Computed values

Br<sub>8</sub>CoK<sub>3</sub>Na<sub>3</sub> in R-3m; HSE06 hybrid DFT; maximum absolute local magnetic moment on Co (atomic-sphere integration) 2.72 Bohr magnetons
lanthanum aluminum germanide in I4<sub>1</sub>md; r2SCAN meta-GGA; stiffness matrix element C<sub>11</sub> 117 GPa; stiffness matrix element C<sub>12</sub> 45.9 GPa; stiffness matrix element C<sub>13</sub> 48.7 GPa; stiffness matrix element C<sub>33</sub> 174 GPa; stiffness matrix element C<sub>44</sub> 58.8 GPa; stiffness matrix element C<sub>66</sub> 68.5 GPa